Q: What does optB86b-vdW give for Ga3AlNAs3 (space group Pm) (+1% biaxial strain in the (001) plane, other dimensions held)?
A: The computed band gap is 0.0 eV.

Q: What does r²SCAN give for Rb2BiSbO4 (space group C2)?
A: The static permittivity is 11.

Task: estimate the PET-OMAD-S (machine-learned potential) result for AgPO3 (space group C2/m) (remark: doubtful: the cell is unstable against strain in DFT).
Answer: shear modulus (Hill average) 65.55 GPa, Young's modulus (Hill average) 168.8 GPa, Poisson's ratio (Hill average) 0.287, longitudinal speed of sound in a polycrystal 6.213 km/s, transverse speed of sound in a polycrystal 3.394 km/s and elastic Debye temperature 508.2 K

Task: estimate the MACE-MPA-0 (machine-learned potential) result for LaYGaSi (space group Amm2) (remark: without LO-TO splitting).
Answer: top optical phonon 252 cm-1

Q: What does rev-vdW-DF2 give for PdPtS4Cl4 (space group P-1)?
A: The volume is 21 Å³/atom.

Q: What does r²SCAN give for Ge4S7Te (space group R3m) (remark: without LO-TO splitting)?
A: The top optical phonon is 341 cm-1.

Q: What does PET-OMat-S (machine-learned potential) give for Co2AlGe2 (space group P-3m1) (biaxial ε∥ = -2%, (0001) plane)?
A: The volume is 13 Å³/atom.

Q: What does HSE give for ZrScInAl (space group I4/mmm) (remark: without LO-TO splitting)?
A: The top optical phonon is 301 cm-1.

Task: estimate the r2SCAN+SOC result for Ta6MoRh (space group Cmmm).
Answer: energy of formation -0.2 eV/atom

Q: What does r²SCAN give for Ta3Fe (space group P4/mmm)?
A: The volume is 16 Å³/atom.

Q: What does HISS give for CdInAlSe3Te (space group P1) (+2.4% uniaxial strain along [100])?
A: The computed band gap is 2.5 eV.

Q: What does SevenNet-0 (machine-learned potential) give for Ba2Ag5LaSe5S (space group Cm)?
A: The volume is 27 Å³/atom.

Task: estimate the GGA-PBEsol result for Mo2GeSi3 (space group C2).
Answer: energy of formation -0.4 eV/atom

Q: What does HSE give for BiSbO3 (space group Pna21) (+1.5% [100] uniaxial strain)?
A: The computed smallest direct gap is 3.396 eV.

Task: estimate the HSE result for Ni (space group Pm-3n) (remark: doubtful: the result may have an error that comes from the set-up or the analysis; without LO-TO splitting).
Answer: top optical phonon 422 cm-1

Q: What does GGA-PBEsol give for CuNiP (space group F-43m) (remark: without LO-TO splitting)?
A: The top optical phonon is 338 cm-1.